* Hf₂SrBaO₆ (P4/mmm), under biaxial strain of +0.8% in the (110) plane: PBEsol lattice parameter a 5.834 Å, unit cell dimension c 4.157 Å, density ρ 7.957 g/cm³, mean nearest-neighbour distance 2.213 Å, distance from oxygen to the closest atom in its first coordination shell 2.054 Å, first-shell O bond distance (max.) 2.092 Å
* wurtzite InAs (P63mc): PBE softest optical mode frequency at q = 0 (negative if unstable) 38.12 cm-1